| crystal | space group | theory | modulus of elasticity in shear [GPa] | elastic modulus [GPa] |
|---|---|---|---|---|
| Mn₆Sn₆Zr | P6/mmm | r2SCAN | 54 | 128 |
| La5SbTe5 | C2/m | r2SCAN+rVV10 | 24.7 | 63 |
| S₂Ti | P-3m1 | r2SCAN | 23 | 56 |
| FeNa₃O₃ | P2₁/c | r2SCAN+U | 33 | 85 |
| CoTeO4 | P21/c | r2SCAN | 89 | 226 |
| Ti2NbZn | F-43m | r2SCAN | 27 | 76 |
| In₃S₆Y | R3 | r2SCAN | 26 | 70 |
| Nb4BeC2 | Cmcm | r2SCAN | 127 | 322 |
| dolomite-type B₂MnO₆Sn | - | r2SCAN+U | 73 | 189 |
| zinc-blende PoZn | - | r2SCAN+rVV10 | 20 | 52 |
| Co₅Sn₇ | I4mm | r2SCAN | 65 | 161 |
| CoC₄H₂O₄·3H₂O | Cc | r2SCAN+rVV10 | 16 | 40 |
| B₆Ta₂Zr | P6/mmm | r2SCAN | 230 | 546 |
| Ca₂FeO₆Pd | P2₁/c | r2SCAN | 61 | 164 |
| NbPV | Pnma | r2SCAN | 122 | 311 |
| Ca₂O₈V₃ | C2/m | r2SCAN+U+rVV10 | 57.9 | 152 |
| Sb₃Te₆Y | R3m | r2SCAN | 15 | 38 |
| layered perovskite Sr2MoO4 | I4/mmm | r2SCAN | 76 | 193 |
| Hf₂NiP | P2₁/m | r2SCAN | 104 | 260 |
| AuInZr | F-43m | r2SCAN | 56 | 145 |
| B₂CaIr₃ | P6/mmm | r2SCAN | 141 | 355 |
| Fe₂Lu | P6₃/mmc | r2SCAN | 32 | 87 |
| Br₄CdCu₂ | I-42m | r2SCAN+rVV10 | 8 | 22 |
| CdIn₄PtTb | P4/mmm | r2SCAN | 39.6 | 102 |
| Al₃Ir₄Zn | Pmmm | r2SCAN | 132 | 337 |
| Cu₂Li | Fd-3m | r2SCAN | 40 | 104 |
| SiTa | Immm | r2SCAN | 113 | 283 |
| Sr2Pd4Zn5 | Fmmm | r2SCAN | 32 | 85 |
| CuAu-I ordered As₂GaIn | - | r2SCAN+rVV10 | 36 | 92 |
| β-MnNi | - | r2SCAN | 70 | 183 |
| LiSiBO4 | I-4 | r2SCAN+rVV10 | 77 | 185 |
| CaLa2H8 | Immm | r2SCAN | 45 | 109 |